{"formula": "NaCl", "xc": "HSE06@PBE", "calculated minimum vertical band gap [eV]": 6.492, "measured": "band gap = 8.97 eV"}